Simulation summary

ωB97X-D3(BJ) predicts that the transition state of the gas-phase protolysis Rh(Me-amd)(CO)2 + N2H4 → Rh(NH2NH)(CO)2 + HMe-amd (singlet path; HMe-amd: N,N'-dimethylacetamidine, Me-amd: N,N'-dimethylacetamidinate) has a forming H–N bond length of 1.26 Å and a Mayer bond order of the forming H-N bond of 0.49.

ωB97X-D3(BJ) gives the precursor complex for gas-phase protolysis, Hf(N(CH3)2)4 + N2H4 → Hf(N(CH3)2)3(NH2NH) + HN(CH3)2 (2S+1 = 1) a H–N separation for the bond created by the reaction of 2.23 Å and a H–N Mayer BO (bond made in the reaction) of 0.00.

ωB97X-D3(BJ) gives the product complex of the gas-phase protolysis W((CH3)3CN)2(N(CH3)2)2 + CH3OH → W((CH3)3CN)2(N(CH3)2)(CH3O) + HN(CH3)2 (2S+1 = 1) a H–N separation for the bond created by the reaction of 1.01 Å and a H–N Mayer BO (bond made in the reaction) of 0.95.

ωB97X-D3(BJ) gives the transition state of the gas-phase addition MoO2(acac)2 + NH3 → Mo(NH2O)(acac)2(OH) (triplet path; acac: acetylacetonate) a distance between the H and N atoms of the bond being broken of 1.04 Å, a Mayer bond order of the breaking H–N bond of 0.90, a forming H–O bond length of 1.71 Å, a Mayer bond order of the forming H-O bond of 0.12, a forming N–O bond length of 1.67 Å and a Mayer bond order of the forming N-O bond of 0.62.

ωB97X-D3(BJ) predicts that the transition state of the gas-phase protolysis Ti(N(CH3)2)3Cp + HCOOH → Ti(N(CH3)2)2(HCOO)Cp + HN(CH3)2 (singlet path, step 1 of 2) has a H–N separation for the bond created by the reaction of 1.38 Å and a H–N Mayer BO (bond made in the reaction) of 0.32.